the gas-phase oxygen transfer IrCp + N2O → IrOCp + N2 by PW6B95-D3(BJ)//ωB97X-D3(BJ) (remark: the same calculation in ωB97M-V missed its lab check on activation energies; strong spin-orbit coupling is left out) => H(TS) − H(separated reactants) at 298 K on the triplet (S = 1) surface -119.9 kJ/mol
AlSc (#221), vacancy-mediated La diffusion, starting from La on Al's site and a vacancy of Al, whose lowest pair has La moved to Sc's site by PBEsol on r2SCAN geometries (remark: the same calculation in r2SCAN missed its lab check; the whole cell distorts, so it may depend on the cell's size; may not be converged with the cell's size; an upper bound) => Q at fixed vacancy concentration 2.01 eV
a shorted capacitor of wurtzite Al0.67Sc0.33N (0001) between Mo(110) electrodes, 8 cation planes thick, ordered alloy with zigzag chains of the rarer cation, bcc Mo strained to fit the film, single domain, with Ti in place of the metal of the electrode's first plane at its top interface, polarized away from the top interface by r2SCAN+rVV10 (remark: not checked against measurements) => out-of-plane polarization ratio P$_{mid}$-film/P$_{bulk}$ 105 %
Ru(0001) covered by a quarter monolayer of hcp-hollow O in a (2×2) structure, band of the Ru-O stretch of O bonded to three Ru and Ti (the lower in wavenumber of 2 such; 2 modes per cell) at the reacting site after the step Ti(NMe2)4 → Ti(NMe2)3* + NMe2*, 1.0 nm² cell by PBEsol (remark: the product may have lower forms) => average length of the stretching bonds 2.082 Å
freestanding (010)-oriented Hf$_{0.5}$Zr$_{0.5}$O$_2$ thin film 6 cation layers thick, cut from the ferroelectric orthorhombic Pca2_1 phase, polar axis c, Hf and Zr in alternate planes, with 3 H2O taken up on each face per 27 Å² cell by r2SCAN+rVV10 (remark: not checked against measurements; some molecules are loosely bound and turn easily; sensitive to the arrangement of H) => interlayer relaxation between cation layers 1 and 2 relative to the bulk (numbered from the surface with the higher vacuum level) -1.7 %, interlayer relaxation between cation layers 2 and 3 relative to the bulk (numbered from the surface with the higher vacuum level) 0.0 %, interlayer relaxation between cation layers 3 and 4 relative to the bulk (numbered from the surface with the higher vacuum level) -0.4 %, interlayer relaxation between cation layers 4 and 5 relative to the bulk (numbered from the surface with the higher vacuum level) 0.0 %, interlayer relaxation between cation layers 5 and 6 relative to the bulk (numbered from the surface with the higher vacuum level) -1.7 %
an O vacancy with added 2 H near the interface of amorphous Al2O3 on amorphous SiO2, 5.2 Å into the amorphous Al2O3 from interface 1 by HISS (remark: one site in one model; a metastable level in HSE06; the passivant doesn't stay bonded at the defect; includes a wider rearrangement of the stack; an unsure charge correction; the same calculation in HSE06 missed its lab check) => +4/+3 trap level above the valence band edge of amorphous Al$_2$O$_3$ 4.86 eV
gaseous ZnMeCl, name: chloro(methyl)zinc by binary-encounter-Bethe (BEB) theory on Hartree-Fock orbitals with an ωB97M-V threshold (remark: this method missed its lab check) => maximum total EI cross section 8.83 Å²
monoclinic ZrO2 (P21/c), Ge on Zr's site next to Ge on Zr's site, charge 0 by r²SCAN => Bader partial charge q on one oxygen atom lying 4.5 Å from the defect center -1.30 e, Bader partial charge q on one zirconium atom lying 5.4 Å from the defect center 2.68 e
β-Si3N4(0001) with 6.0 NH2 and 6.0 NH per nm², etch step (*N)2(*NH)SiBr + HF(g) + H2O(g) → (*N)2(*NH)SiF + HBr(g) + H2O(g) (HF replacing Br, with H2O as the proton's relay), 1.50 nm² cell by r2SCAN+rVV10 (remark: not checked against measurements; a proton is already shared or passed in the adsorbed state) => pre-reaction coadsorption energy of the two molecules (negative values indicate binding) -1.48 eV
rutile GeO2 (P42/mnm), vanadium (V, which isn't a vacancy) on Ge's site, in its lowest form at each charge by DD-r2SCAN (remark: not checked against measurements) => relaxation volume of the defect with charge -1, electron chemical potential at the VBM 4.6 Å³, V$_{rel}$ (q = -1, E$_F$ = CBM) -3.7 Å³
non-crystalline In-Zn oxide of metal composition In:Zn = 1:1, Zn atom (neighbours O at 1.87, 1.93 and 2.15 Å; H at 1.54 Å; nearest metal Zn at 2.83 Å; 1.54 Å from the defect) at an O vacancy with one H 3.6 Å away (charge -1; as H on metal; the missing O was bonded to 1 In and 3 Zn; the metals nearest to the vacant site are In at 2.0 Å, Zn at 2.1 Å, In at 2.4 Å, In at 2.6 Å and Zn at 3.1 Å) by r²SCAN (remark: not checked against measurements; a learned potential made the glass; it may ionize in a larger cell; metals trap two of the electrons, and in HSE06 such forms are almost never as stable as charge +1; without the cell's charged background, about 0.2 eV higher per unit of positive charge; with the core hole its sign may differ) => initial-state chemical shift of the Zn 1s binding energy from its mean in the defect-free film 0.60 eV, initial-state ΔBE(Zn 1s) vs. the same atom without the defect 0.45 eV
reaction Rh(EtCp)(chd)* → Rh(EtCp)* + chd* on Rh(100), chd: 1,3-cyclohexadiene by RPBE//rev-vdW-DF2 (remark: the path may rise further; only an estimate, as no saddle converged; the reactant is unbound in this method, so this means little) => reaction barrier measured from the adsorbed reactant 0.30 eV